Computed values

| compound | space group | system | functional | remark | bulk modulus [GPa] |
|---|---|---|---|---|---|
| NaSr<sub>2</sub>O<sub>2</sub>I | #166 | lattice fixed to that of Sr<sub>2</sub>AgO<sub>2</sub>I | SevenNet-l3i5 (machine-learned potential) | - | 48 |
| Sn<sub>2</sub>Al<sub>2</sub>O<sub>7</sub> | #15 | - | SevenNet-l3i5 (machine-learned potential) | - | 104 |
| lanthanum polonide | #225 | - | DFT (PBEsol) | - | 55 |
| GaNiW<sub>4</sub>S<sub>8</sub> | #216 | - | DFT (PBEsol) | - | 148 |
| MgLaPO | #166 | - | MACE-MPA-0 (machine-learned potential) | - | 92 |
| calcium dihydride | #129 | - | DFT (PBEsol) | - | 46 |
| Ba3GeO | Pm-3m | - | DFT-LDA | - | 47 |
| Cu<sub>3</sub>AgNi<sub>2</sub> | #123 | - | DFT (PBEsol) | - | 173 |
| Fe<sub>6</sub>CGe<sub>2</sub> | #189 | - | DFT (r2SCAN) | - | 190 |
| Ir<sub>2</sub>PtCoSi<sub>5</sub> | #156 | - | PET-OMat-S (machine-learned potential) | - | 163 |
| Mn2Pt3Ni2 | R3m | - | MACE-MPA-0 (machine-learned potential) | - | 178 |
| Pb<sub>2</sub>SnSr<sub>3</sub>Ba<sub>3</sub>Ge<sub>3</sub> | #5 | - | SevenNet-0 (machine-learned potential) | - | 30 |
| GaMnMoC | #164 | - | hybrid DFT (HSE06) | doubtful | 136 |
| RhRuZrMg | #111 | - | MACE-MPA-0 (machine-learned potential) | - | 149 |
| CuAuCo<sub>2</sub>N | #123 | - | PET-OMat-S (machine-learned potential) | not the ground state | 174 |
| Pd2Te | P63/mmc | - | DFT (PBEsol) | - | 131 |
| Ga<sub>2</sub>Ir<sub>4</sub>VMg | #123 | - | MACE-MPA-0 (machine-learned potential) | - | 221 |
| TiCo<sub>2</sub>Si<sub>2</sub> | #139 | - | hybrid DFT (HSE06) | - | 205 |
| Zn<sub>3</sub>Pt<sub>5</sub> | #55 | - | DFT (r2SCAN) | - | 212 |
| PdV<sub>4</sub> | #69 | external pressure of 12 GPa | DFT (r2SCAN) | - | 248 |
| Ni<sub>2</sub>Ru<sub>2</sub>Ge<sub>3</sub>Si | #6 | - | PET-OMat-S (machine-learned potential) | - | 153 |
| IrAg<sub>2</sub>Br<sub>6</sub> | #148 | - | rVV10 | - | 27 |
| LaH2Br | R-3m | - | r2SCAN+D3(BJ) | - | 34 |
| C14H4F6N4 | P-1 | - | HSE06+D3(BJ) | - | 10 |